Simulation summary

Within dielectric-dependent range-separated hybrid r2SCAN, Sn adatom on a freestanding 2H-MoSe<sub>2</sub> monolayer is found to have a charge state with the lowest formation energy at midgap E<sub>F</sub> of 0.00 e, a highest accessible stable charge state q of 2 e and a lowest accessible stable charge state q of 0.00 e. Within r2SCAN+rVV10, Pt_Se point defect in suspended monolayer 2H-WSe<sub>2</sub> is found to have a charge state with the lowest formation energy at midgap E<sub>F</sub> of 0.00 e. Within rev-vdW-DF2, the V_Mo–H_ad complex (V = vanadium) in free-standing ML 2H-MoTe<sub>2</sub> is found to have a charge state with the lowest formation energy at midgap E<sub>F</sub> of 0.00 e. Within r2SCAN+rVV10, bismuth adatom on free-standing monolayer hexagonal BN is found to have a charge state with the lowest formation energy at midgap E<sub>F</sub> of 0.00 e. C on S's site in free-standing monolayer 2H-MoS2 was studied in rev-vdW-DF2, where its charge state with the lowest formation energy at midgap E<sub>F</sub> equals 0.00 e. Within r2SCAN+rVV10, free-standing 2H-WS<sub>2</sub> monolayer containing Zr_W beside V_S is found to have a charge state with the lowest formation energy at midgap E<sub>F</sub> of -1 e. Within rev-vdW-DF2, interstitial Ti inside the layer in free-standing monolayer InSe is found to have a charge state with the lowest formation energy at midgap E<sub>F</sub> of 0.00 e. substitutional Zr on the Hf site in freestanding 1T-HfS<sub>2</sub> monolayer was studied in r2SCAN+rVV10, where its charge state with the lowest formation energy at midgap E<sub>F</sub> equals 0.00 e.